{"formula": "HgCd2O3", "sg": "R-3m", "xc": "r²SCAN", "maximum phonon frequency [1/cm]": 715, "highest zone-centre LO frequency [1/cm]": 714}